First-principles data

With LC-ωPBE-D3(BJ)/SMD//B3LYP-D4, we obtain for the wet chemical oxidation of the Ge-Si bond in SiGe (cluster model GeH₂(OH)-SiH₃) by ClO⁻ in water (3 additional explicit water molecules, 1 M etchant, stepwise oxidation) (remark: this method missed its lab check; the change with temperature is unreliable; only the oxidant's O transfer was searched, and its Cl transfer may be much faster; ωB97M-V's barriers for Ge and SiGe are far above those from measured etch rates) a common logarithm of the transition-state theory (TST) rate per bond per second in 1 molar etchant at 80 °C of 3.5.
With PBE0-D3(BJ)/SMD//B3LYP-D4, we obtain for the reaction of HF with In(OH)₂(H₂O)–PH₂ (model compound for InP) that cleaves the In–P linkage in aqueous solution (no extra explicit H2O, [etchant] = 1 M, pathway where the new group coordinates to the metal first) (remark: this method missed its lab check; the change with temperature is unreliable; the metal has fewer neighbors than in many solids, so may react far more easily than its film; the metal may hold too few waters; ωB97M-V's barriers on metals are below measured ones) a common logarithm of the transition-state theory (TST) rate per bond per second in 1 molar etchant at 80 °C of -1.0.